{"compound": "Mo", "space_group": "#229", "system": "random distribution of Nb on the Mo sublattice, 25.0 per 100 lattice sites", "method": "PBEsol", "typical Nb–Nb NN distance [Å]": 2.77, "typical distance d(Nb–Mo) to the closest Mo atom [Å]": 2.72, "typical Mo–Mo NN distance [Å]": 2.69}